DFT results

Zr4NiGa (I422); MACE-MPA-0 (machine-learned potential); elastic constant C44 39.54 GPa; ν_H 0.357; isotropic aggregate V_P 4.543 km/s; speed of sound (shear waves, polycrystal) 2.143 km/s; Debye temperature Θ_D from the average sound velocity 266.5 K
BaCaAg2Zn2 (P-3m1); MS-B86bl; heat of formation -0.3 eV per atom